Simulation summary

a-HfO2 with a surface OH coverage of 6.7 per nm², reaction O-H* + Hf(NO3)4 → O-Hf(NO3)3* + HNO3 at a full inhibitor layer of (dimethylamino)trimethylsilane (bound by SiMe3(NMe2) + H* → SiC3H9* + C2H7N; 2.5 per nm²), less one molecule per cell,, 1.19 nm² of surface per supercell by optB88-vdW//r2SCAN+rVV10 (remark: not checked against measurements; from a constrained structure, not a true saddle; one patch of a glass that a learned potential made; the true top may be higher) → apparent barrier (transition state vs. separated reactants) -0.84 eV, activation barrier relative to the adsorbed state 1.30 eV, increase in TS energy caused by the inhibitor, relative to the uninhibited surface, each at its best site 0.68 eV